Simulation summary

organosilicate glass (SiCOH) with one methyl group to each Si (modelled as Si22C22O33H66), reaction Si-CH3 + NH3 → Si-NH2 + CH4 of one molecule with one Si-CH3 bond, at one 1.84 Å bond picked for a low transition state, with the attacked Si bonded to 3 O and 1 C, and the leaving C to 3 H and 1 Si at angles of 111°, 111° and 112° to the bond; rev-vdW-DF2 on r2SCAN+rVV10 geometries (remark: barely checked against measurements; the glass is a bond-switching model; probably about 0.2 eV too low, to judge by coupled cluster on molecules); energy of the activated complex relative to the free gas and the bare glass: 1.62 eV; energy barrier relative to the most stable pre-reaction complex at the bond: 1.86 eV